Calculated properties

[B3LYP-D4/C-PCM with 12 explicit outer waters] [Ti(H2PO4)(OH)(H2O)4]⁺ cation in water, octahedral, doublet, ligand bound by 1 phosphoryl O, protonated at phosphoryl O ×2; ligand, in any protonation state: phosphate: mean Ti–O_phosphoryl distance = 2.071 Å, mean Ti–O(hydroxo) distance = 1.858 Å, d_avg(Ti–OH₂) = 2.144 Å, hydrogen-bond number NHB (donor: solute, acceptor: outer waters) = 8, number of H-bonds accepted by the solute from the outer waters = 3